1. Ba3CaSe4 (P4/mmm): r2SCAN+rVV10 VB1–VB2 splitting 0.00 eV
2. CsAlVF6 (Imma): HSE06 hybrid DFT highest V on-site moment magnitude within atom-centered spheres 2.27 Bohr magnetons
3. HfCrAl (Imma, #74): r2SCAN meta-GGA total magnetic moment per atom 0.00 μB per atom
4. Cu2MnSn (Fm-3m, #225): r2SCAN meta-GGA Drude plasma frequency 6.40 eV, √⟨v_F²⟩ 9.55 ×10⁵ m/s, product of resistivity and mean free path 12.0 ×10⁻¹⁶ Ω m², current spin polarisation P 35 %
5. Cd4GeS6 (Cc, #9): r2SCAN meta-GGA elastic modulus c11 66.0 GPa, elastic modulus c12 30.5 GPa, elastic modulus c13 24.6 GPa, elastic modulus c22 62.5 GPa, elastic modulus c23 27.0 GPa, elastic modulus c33 69.2 GPa
6. Hf2AgZn3 (Fmmm, #69): r2SCAN meta-GGA formation energy from the elements -0.16 eV atom⁻¹
7. CrFe3Pd12 (P4/mmm, #123): r2SCAN meta-GGA formation energy from the elements -0.15 eV atom⁻¹
8. La2NiRh3Si4 (P-4m2): r2SCAN meta-GGA (remark: metallic, and in good metals electrons carry most of the heat) K/G 5.60, compressional wave velocity 4.93 km s⁻¹, transverse sound velocity 1.87 km s⁻¹, average elastic wave velocity vm 2.13 km s⁻¹, Debye temperature (ΘD) 244 K, κL,min 0.72 W/mK
9. AgCdInSe3 (Cm, #8): r2SCAN+rVV10 ∂Eg/∂p 28.9 meV/GPa, calculated band gap volume deformation potential -1.55 eV, calculated logarithmic volume derivative of the minimum direct bandgap -1.42 eV, bulk modulus under hydrostatic loading 53.5 GPa
10. Ra2CuMn(P2O7)2 (P1, #1): HSE06 hybrid DFT calculated Eg (direct) 2.62 eV, bandgap calculated with spin–orbit coupling (SOC) 2.60 eV
11. Ag6AuSn (P-6m2, #187): r2SCAN meta-GGA Sn 5p orbital occupancy per atom 3.3, mean energy of the filled tin 5p states measured from the Fermi level -3.41 eV
12. YVSe4 (P-1): HSE06 hybrid DFT calculated Eg 1.76 eV
13. Mg2MnTaN4 (P2/m): r2SCAN meta-GGA electronic density of states at the Fermi level N(EF) 0.16 per eV per atom
14. NaAu3ZrSe4 (P-43m): r2SCAN+rVV10 convex hull distance ΔE_hull 173 meV atom⁻¹, E_coh 3.90 eV atom⁻¹, density 7.15 g/cm^3, SOC-corrected formation energy -0.629 eV atom⁻¹
15. Cs2Gd2Se3S (P3m1, #156): r2SCAN+rVV10 largest sphere-integrated spin magnetic moment 6.99 Bohr magnetons
16. Ca3Mg2Sb4 (C2/m, #12): r2SCAN+rVV10 ε2^inter(0.5 eV) 3.2, ε2^inter(0.75 eV) 1.6, ε2^inter(1 eV) 1.5, ε2^inter(1.25 eV) 1.5, ε2^inter(1.5 eV) 2.0, ε2^inter(2 eV) 4.4
17. Ti2MnSi3 (P63/mmc, #194): r2SCAN meta-GGA (remark: metallic, and in good metals electrons carry most of the heat) K/G 1.48, compressional wave velocity 8.00 km s⁻¹, transverse sound velocity 4.76 km s⁻¹, average elastic wave velocity vm 5.27 km s⁻¹, Debye temperature (ΘD) 667 K, κL,min 1.8 W/mK
18. Ag2GaGeSe4 (I-4): r2SCAN+rVV10 T_vis of a 10 nm film 58 %, spectral width of the indefinite-permittivity range 0.13 eV, absorptive part ε2 of the interband dielectric function averaged from 800 to 2500 nm 1.9
19. Ba2RuH6 (Fm-3m, #225): r2SCAN meta-GGA electron effective mass m* 1.20 m₀
20. Rb2NpF7 (C2/c, #15): r2SCAN+U size of the spin moment per neptunium atom with spin-orbit interaction included 1.66 Bohr magnetons, total ms (with SOC) 1.87 μB per formula unit
21. C11H15N3O2 (C2/c, #15): r2SCAN+rVV10 calculated Eg 2.48 eV
22. Hf2IrPt5 (Pbam, #55): r2SCAN meta-GGA bandgap calculated with spin–orbit coupling (SOC) 0.00 eV
23. Mg6ZnIn5 (P2/m, #10): r2SCAN meta-GGA ε2^inter(3 eV) 6.2, ε2^inter(5 eV) 1.2
24. Co3Zn5 (Cmmm): r2SCAN meta-GGA shortest Co–Zn bond length 2.54 Å